{"compound": "MoN4SiZn2", "space_group": "P63/mmc, no. 194", "method": "r²SCAN", "average volume per atom [Å³ per atom]": 9.8}
{"compound": "Mg3O5V2", "space_group": "P21/m, no. 11", "method": "the RPA on the spins' coupling (on r2SCAN+U's orbitals)", "E_AFM − EFM (RPA) [meV per magnetic atom]": -339}
{"compound": "CdFr2MgNd2Po6", "space_group": "P3m1, no. 156", "method": "HSE", "remark": "4f levels left out", "theoretical bandgap energy [eV]": 1.14}
{"compound": "In2S5Te", "space_group": "P-1, no. 2", "method": "r2SCAN+rVV10", "average volume per atom [Å³ per atom]": 24.0}